DFT results

r²SCAN+U run on CdFeTeO6 [P42nm] finished: DOS at EF with SOC = 0.27 per eV per atom
r²SCAN+rVV10 run on CsTbSnI6 [P312] finished: me* in the ab plane = 1.8 m_e, me* along c = 11 m_e